Computed values

At the hybrid DFT (HSE06) level, B$_\text{Al}$–B$_\text{Al}$ in w-AlN (charge -1, spin 1/2, about C1 symmetry, nucleus: Al with 4 N at 1.90 to 1.96 Å, 3.06 Å from the atom with the most spin) (remark: this charge is never the stable one; the isotropic part lacks core polarization) shows an isotropic ²⁷Al hyperfine coupling a of 30.0 MHz and an axial ²⁷Al hyperfine coupling b (A∥ = a + 2b) of 1.75 MHz.
According to PBEsol on HSE06 geometries, interstitial Ta in α-Al2O3 (R-3c) (charge +2, spin 1/2, about Ci symmetry, nucleus: Al with 6 O at 1.80 to 2.01 Å, 2.9 Å from the atom with the most spin, mean of 2 alike) (remark: this charge is never the stable one; the isotropic part lacks core polarization) has an isotropic ²⁷Al hyperfine coupling a of 13.5 MHz and an axial ²⁷Al hyperfine coupling b (A∥ = a + 2b) of 0.65 MHz.